First-principles data

At the DFT (r2SCAN) level, KVO2F2 (space group P21/m) shows a volume per atom of 14.8 Å^3/atom.
According to DFT (r2SCAN), CaAuGa5 (space group P4/mmm) has a volume per atom of 19.4 Å^3/atom.